DFT results

When Ga4BaGe3 (No. 123) is calculated with HSE06, the near-Fermi-level density of states (DOS, window half-width ≈ 0.2 eV) is 0.230 states/eV per atom.

We ran r²SCAN on Cs4Li4Te3Se (I4mm) and found that its hole effective mass (harmonic mean over directions) is 0.859 mₑ.

We ran PBEsol on CuPd3Fe2 (No. 123) and found that its V/N is 13.2 Å^3/atom.

When Hg4SSeTe2 (No. 111) is calculated with TPSS, the calculated electronic band gap is 0.00 eV.

We ran PBEsol on Pb2AlNbO6 (P4/mmm) and found that its V/N is 12.1 Å^3/atom.

We ran PBEsol on CdZnBeTe3 (No. 9) and found that its average nearest-neighbor distance around Cd (CN = 4) is 2.793 Å and its average nearest-neighbor distance around Zn (CN = 4) is 2.631 Å.

We ran r²SCAN on NiZnP (No. 129) and found that its ΔHf is -0.34 eV atom⁻¹.

We ran SevenNet-l3i5 (machine-learned potential) on InCoIrLu (No. 216) (remark: without LO-TO splitting) and found that its top zone-centre optical mode is 156 cm-1.

When LaSr2AgSe4 (No. 10) is calculated with PET-OMat-S (machine-learned potential), the polycrystalline shear modulus in the Voigt-Reuss-Hill approximation is 19.33 GPa, the isotropic Young's modulus in the Voigt–Reuss–Hill (VRH) scheme is 50.77 GPa, the ν (Hill average) is 0.314, the polycrystalline longitudinal sound velocity is 3.682 km s⁻¹, the speed of sound (shear waves, polycrystal) is 1.919 km s⁻¹ and the elastic-constant Debye temperature TD is 207.6 K.

When Mn2InGe (I4mm) is calculated with r²SCAN+rVV10, the calculated electronic band gap is 0.00 eV.

We ran PBEsol on GaAl3P2AsSb (No. 25) (remark: doubtful) and found that its hole effective mass (harmonic mean over directions) is 0.365 mₑ.

When CuLuO2 (No. 166) is calculated with N12, the V/N is 14.4 Å^3/atom.

When Ba4PBiO (No. 107) is calculated with rSCAN (remark: doubtful: it includes the strain energy of another functional's geometry), the ΔHf is -1.68 eV atom⁻¹.

When Rh5Mg (No. 155) (at 12 GPa) is calculated with SCAN+rVV10, the V/N is 13.1 Å^3/atom.

We ran r²SCAN+D3(BJ) on AuPS2 (No. 8) and found that its a-axis lattice constant is 11.53 Å, its b is 3.589 Å, its cell length c is 4.298 Å, its mass per unit volume is 5.603 g/cc, its ⟨dNN⟩ is 2.090 Å and its average S nearest-neighbor distance is 2.028 Å.

When TiNb3C4 (No. 65) is calculated with MACE-MPA-0 (machine-learned potential), the B0 is 313 GPa.

We ran LDA on Ir2NiCuAl4 (Cmmm) and found that its calculated electronic band gap is 0.00 eV.

When Lu3TlC (Pm-3m) is calculated with PBEsol, the near-Fermi-level density of states (DOS, window half-width ≈ 0.2 eV) is 0.116 states/eV per atom, the polycrystalline shear modulus in the Voigt-Reuss-Hill approximation is 78.80 GPa, the isotropic Young's modulus in the Voigt–Reuss–Hill (VRH) scheme is 184.5 GPa, the c11 is 211.7 GPa, the c12 is 34.17 GPa and the c44 is 72.79 GPa.

When CuMo7 (No. 123) is calculated with HISS, the calculated electronic band gap is 0.00 eV.

We ran TM on Al3AgTi2 (No. 65) (-1.5% biaxial strain in the (010) plane) and found that its V/N is 15.6 Å^3/atom.

When InKLi2Cl6 (No. 148) is calculated with PBEsol, the effective mass of electrons is 0.81 mₑ.

We ran PBEsol on BaSrMoWO8 (I-4m2) and found that its εs is 7.5.

When AlGa2In2Sb5 (No. 119) is calculated with TASK, the calculated lowest direct band-gap energy E_dir is 0.796 eV.

We ran r²SCAN on SnCdO2 (No. 122) and found that its V/N is 17.6 Å^3/atom.

We ran r²SCAN on Zn4HgTe5 (No. 119) (+1.2% shear strain between [100] and [001]) (remark: without LO-TO splitting) and found that its top zone-centre optical mode is 194 cm-1.

When GaNi4Sc (No. 65) is calculated with r²SCAN+SOC, the near-Fermi-level density of states (DOS, window half-width ≈ 0.2 eV) is 0.587 states/eV per atom.

We ran HSE12s on MgCdPbZnSe4 (I-4) (+2% uniaxial strain along [110]) and found that its calculated electronic band gap is 1.86 eV.

When Cd2Cu (I4/mmm) is calculated with PBEsol+SOC, the near-Fermi-level density of states (DOS, window half-width ≈ 0.2 eV) is 0.241 states/eV per atom and the average Fermi velocity is 13.76 10⁵ m/s.

When MgCd3S3Te (No. 156) is calculated with r²SCAN, the lowest optical phonon frequency at Γ (imaginary shown as negative) is 25.32 cm-1.

We ran MACE-MPA-0 (machine-learned potential) on MgCd2ZnO4 (R3m) and found that its polycrystalline shear modulus in the Voigt-Reuss-Hill approximation is 25.32 GPa, its isotropic Young's modulus in the Voigt–Reuss–Hill (VRH) scheme is 70.02 GPa, its c11 is 139.8 GPa, its c12 is 71.33 GPa, its c13 is 73.14 GPa and its c33 is 190.4 GPa.

When TiAuGa (F-43m) is calculated with r²SCAN (remark: doubtful), the hole effective mass (harmonic mean over directions) is 0.879 mₑ.

We ran r²SCAN on ZrSi2N4 (No. 160) and found that its mass per unit volume is 4.609 g/cc, its ⟨dNN⟩ is 1.850 Å, its a-axis lattice constant is 5.726 Å, its cell length c is 15.48 Å and its d_avg (Si site to first-shell neighbours) is 1.903 Å.